KGaH3BP2O10 (C2/c) by r²SCAN+SOC => valence-band spin splitting Δv 0.00 meV, spin-splitting parameter α of the valence band 0.00 eV Å, conduction band spin-splitting energy 0.00 meV, CB spin-splitting coefficient α 0.00 eV Å
K2NiF4-type barium orthostannate by r²SCAN+SOC => valence-band spin splitting Δv 0.00 meV, spin-splitting parameter α of the valence band 0.00 eV Å, conduction band spin-splitting energy 0.00 meV, CB spin-splitting coefficient α 0.00 eV Å
Sr4CaAu2O8 (I4/mmm) by r²SCAN+SOC => valence-band spin splitting Δv 0.00 meV, spin-splitting parameter α of the valence band 0.00 eV Å, conduction band spin-splitting energy 0.00 meV, CB spin-splitting coefficient α 0.00 eV Å
BiCuO2 (P21/m) by r²SCAN+SOC => valence-band spin splitting Δv 0.00 meV, spin-splitting parameter α of the valence band 0.00 eV Å, conduction band spin-splitting energy 0.00 meV, CB spin-splitting coefficient α 0.00 eV Å
Hg(BF4)Cl (C2/m) by r²SCAN+SOC => valence-band spin splitting Δv 0.00 meV, spin-splitting parameter α of the valence band 0.00 eV Å, conduction band spin-splitting energy 0.00 meV, CB spin-splitting coefficient α 0.00 eV Å
SrPbBr2F2 (P4mm) by r²SCAN+SOC => valence-band spin splitting Δv 150 meV, conduction band spin-splitting energy 44 meV, CB spin-splitting coefficient α 0.51 eV Å
Ca3CoScO6 (R-3c) by r²SCAN+SOC => valence-band spin splitting Δv 0.00 meV, spin-splitting parameter α of the valence band 0.00 eV Å, conduction band spin-splitting energy 0.00 meV, CB spin-splitting coefficient α 0.00 eV Å
Bi2SnSe4 (Cmcm) by r²SCAN+SOC => valence-band spin splitting Δv 0.00 meV, spin-splitting parameter α of the valence band 0.00 eV Å, conduction band spin-splitting energy 0.00 meV, CB spin-splitting coefficient α 0.00 eV Å
CsP15 (P-1) by r²SCAN+SOC => valence-band spin splitting Δv 0.00 meV, spin-splitting parameter α of the valence band 0.00 eV Å, conduction band spin-splitting energy 0.00 meV, CB spin-splitting coefficient α 0.00 eV Å
C10H6N2O4Se2 (P21/c) by r²SCAN+SOC => valence-band spin splitting Δv 0.00 meV, spin-splitting parameter α of the valence band 0.00 eV Å, conduction band spin-splitting energy 0.00 meV, CB spin-splitting coefficient α 0.00 eV Å
Ba2SrPbSe4 (P2/m) by r²SCAN+SOC => valence-band spin splitting Δv 0.00 meV, spin-splitting parameter α of the valence band 0.00 eV Å, conduction band spin-splitting energy 0.00 meV, CB spin-splitting coefficient α 0.00 eV Å
C14H18Cl2N6O6 (P-1) by r²SCAN+SOC => valence-band spin splitting Δv 0.00 meV, spin-splitting parameter α of the valence band 0.00 eV Å, conduction band spin-splitting energy 0.00 meV, CB spin-splitting coefficient α 0.00 eV Å
C6H13Cl2NO (P-1) by r²SCAN+SOC => valence-band spin splitting Δv 0.00 meV, spin-splitting parameter α of the valence band 0.00 eV Å, conduction band spin-splitting energy 0.00 meV, CB spin-splitting coefficient α 0.00 eV Å
CsCaAlF6 (Imma) by r²SCAN+SOC => valence-band spin splitting Δv 0.00 meV, spin-splitting parameter α of the valence band 0.00 eV Å, conduction band spin-splitting energy 0.00 meV, CB spin-splitting coefficient α 0.00 eV Å
lithium tetrafluoroaluminate (LiAlF4) (P21/c) by r²SCAN+SOC => valence-band spin splitting Δv 0.00 meV, spin-splitting parameter α of the valence band 0.00 eV Å, conduction band spin-splitting energy 0.00 meV, CB spin-splitting coefficient α 0.00 eV Å
Rb2Sr2WO6 (C2/m) by r²SCAN+SOC => valence-band spin splitting Δv 0.00 meV, spin-splitting parameter α of the valence band 0.00 eV Å, conduction band spin-splitting energy 0.00 meV, CB spin-splitting coefficient α 0.00 eV Å
half-Heusler YPdBi (F-43m) by r²SCAN+SOC => valence-band spin splitting Δv 0.00 meV, conduction band spin-splitting energy 33 meV, CB spin-splitting coefficient α 0.57 eV Å
RbHgRhCl6 (P312) by r²SCAN+SOC => valence-band spin splitting Δv 11 meV, spin-splitting parameter α of the valence band 0.07 eV Å, conduction band spin-splitting energy 3 meV
TlSrScBr6 (P-31c) by r²SCAN+SOC => valence-band spin splitting Δv 0.00 meV, spin-splitting parameter α of the valence band 0.00 eV Å, conduction band spin-splitting energy 0.00 meV, CB spin-splitting coefficient α 0.00 eV Å
C14H24O2 (P21) by r²SCAN+SOC => valence-band spin splitting Δv 1 meV, conduction band spin-splitting energy 0.00 meV
K2PbCdO4 (P2/m) by r²SCAN+SOC => valence-band spin splitting Δv 0.00 meV, spin-splitting parameter α of the valence band 0.00 eV Å, conduction band spin-splitting energy 0.00 meV, CB spin-splitting coefficient α 0.00 eV Å
C12H9ClN2S (P-1) by r²SCAN+SOC => valence-band spin splitting Δv 0.00 meV, spin-splitting parameter α of the valence band 0.00 eV Å, conduction band spin-splitting energy 0.00 meV, CB spin-splitting coefficient α 0.00 eV Å
KBC4O8 (Cmcm) by r²SCAN+SOC => valence-band spin splitting Δv 0.00 meV, spin-splitting parameter α of the valence band 0.00 eV Å, conduction band spin-splitting energy 0.00 meV, CB spin-splitting coefficient α 0.00 eV Å
Rb3AlCl6 (P21/c) by r²SCAN+SOC => valence-band spin splitting Δv 0.00 meV, spin-splitting parameter α of the valence band 0.00 eV Å, conduction band spin-splitting energy 0.00 meV, CB spin-splitting coefficient α 0.00 eV Å
Mg3SnTe4 (P2/c) by r²SCAN+SOC => valence-band spin splitting Δv 0.00 meV, spin-splitting parameter α of the valence band 0.00 eV Å, conduction band spin-splitting energy 0.00 meV, CB spin-splitting coefficient α 0.00 eV Å
Na2ThTe3 (C2/m) by r²SCAN+SOC => valence-band spin splitting Δv 0.00 meV, spin-splitting parameter α of the valence band 0.00 eV Å, conduction band spin-splitting energy 0.00 meV, CB spin-splitting coefficient α 0.00 eV Å
AsSe (P212121) by r²SCAN+SOC => valence-band spin splitting Δv 0.00 meV, spin-splitting parameter α of the valence band 0.06 eV Å, conduction band spin-splitting energy 31 meV
C12H8CdN8 (C2/c) by r²SCAN+SOC => valence-band spin splitting Δv 0.00 meV, spin-splitting parameter α of the valence band 0.00 eV Å, conduction band spin-splitting energy 0.00 meV, CB spin-splitting coefficient α 0.00 eV Å
Ba6AsN2Br3 (C2/m) by r²SCAN+SOC => valence-band spin splitting Δv 0.00 meV, spin-splitting parameter α of the valence band 0.00 eV Å, conduction band spin-splitting energy 0.00 meV, CB spin-splitting coefficient α 0.00 eV Å
TlZn2F5 (Cmcm) by r²SCAN+SOC => valence-band spin splitting Δv 0.00 meV, spin-splitting parameter α of the valence band 0.00 eV Å, conduction band spin-splitting energy 0.00 meV, CB spin-splitting coefficient α 0.00 eV Å
Tl2TiCl6 (Fm-3m) by r²SCAN+SOC => valence-band spin splitting Δv 0.00 meV, spin-splitting parameter α of the valence band 0.00 eV Å, CB split-off energy 0.019 eV, conduction band spin-splitting energy 0.00 meV, CB spin-splitting coefficient α 0.00 eV Å
Rb2NaLiO2 (Ibam) by r²SCAN+SOC => valence-band spin splitting Δv 0.00 meV, spin-splitting parameter α of the valence band 0.00 eV Å, conduction band spin-splitting energy 0.00 meV, CB spin-splitting coefficient α 0.00 eV Å